non-crystalline As$_{19}$Ge$_9$S$_{72}$ was studied in r2SCAN+rVV10 (remark: a learned potential made the glass; its conductivities tend to be high), where its Cahill minimum lattice thermal conductivity at 300 K equals 0.32 W m-1 K-1, its Cahill–Pohl κ$_{min}$ in the high-temperature limit equals 0.32 W m-1 K-1, its compressional wave velocity equals 2.51 km/s and its transverse acoustic velocity equals 1.34 km/s.

Within r2SCAN+rVV10, non-crystalline 80SnO$_2$-20HfO$_2$ (mol%) (remark: a learned potential made the glass) is found to have a Cahill minimum lattice thermal conductivity at 300 K of 0.96 W m-1 K-1, a Cahill–Pohl κ$_{min}$ in the high-temperature limit of 1.1 W m-1 K-1, a compressional wave velocity of 5.14 km/s and a transverse acoustic velocity of 2.72 km/s.

Within r2SCAN+rVV10, non-crystalline 66SiO$_2$-25TiO$_2$-9SrO (mol%) (remark: a learned potential made the glass) is found to have a Cahill minimum lattice thermal conductivity at 300 K of 0.98 W m-1 K-1, a Cahill–Pohl κ$_{min}$ in the high-temperature limit of 1.1 W m-1 K-1, a compressional wave velocity of 5.33 km/s and a transverse acoustic velocity of 3.14 km/s.

non-crystalline 56.2Ta$_2$O$_5$-32.8SiO$_2$-10.9TiO$_2$ (mol%) was studied in r2SCAN+rVV10 (remark: a learned potential made the glass), where its Cahill minimum lattice thermal conductivity at 300 K equals 0.76 W m-1 K-1, its Cahill–Pohl κ$_{min}$ in the high-temperature limit equals 0.82 W m-1 K-1, its compressional wave velocity equals 4.06 km/s and its transverse acoustic velocity equals 2.35 km/s.